Simulation summary

compound  symmetry  system  experimental value  functional  surface energy [J/m2]
TiO₂(010) surface  Pnma  t_film = 5.6 Å  TiO2 (rutile, P42/mnm): mean surface energy 2.2 J/m² (surface enthalpy)  DFT-PBEsol  0.31